| crystal | symmetry | case | theory | result |
|---|---|---|---|---|
| Mn₃Pb | P4mm | - | WC | computed bandgap energy 0.0 eV |
| Li₃Ga | Fm3̄m | -1.2% (110) biaxial strain | DFT (r2SCAN) | min. optical phonon freq. at Γ (imag. as negative) 205.3 1/cm |